Calculated properties

Fe3Ga2W2 [R3m, #160]; DFT (r2SCAN); volume: 13.2 Å³/atom
PtNb8Se20 [C2/m]; r2SCAN+rVV10; volume: 22.6 Å³/atom